formula, system, method, positive-ion energy change on relaxing from the neutral's geometry [eV], energy change on structural relaxation of the anion after vertical electron attachment [eV]
gaseous Si(iPr)3, name: triisopropylsilicon, ωB97M-V//ωB97X-D3(BJ), -1.02, -0.54